DFT results

Compound; System; Theory; Remark; Calculated mean energy of the third-lowest majority-spin V d level in the gap (above the valence band edge) [eV]; Calculated bottom of the third-lowest majority-spin V d level in the gap (above the valence band edge) [eV]; Calculated top of the third-lowest majority-spin V d level in the gap (above the valence band edge) [eV]; Filling of the third-lowest majority-spin V d level in the gap [%]; Share on V of the third-lowest majority-spin V d level in the gap [%]
4H-SiC (P63mc) with V on 1.56% of the Si sites (7.6×10²⁰ cm⁻³); periodic array of neutral dopants, site beside 4 C (quasi-cubic), at the undoped r2SCAN lattice, site symmetry m, no spin-orbit coupling; TASK on r²SCAN geometries; "not checked against measurements; another form is close in energy, and other methods may prefer it"; 2.95; 2.73; 3.28; 0.0; 58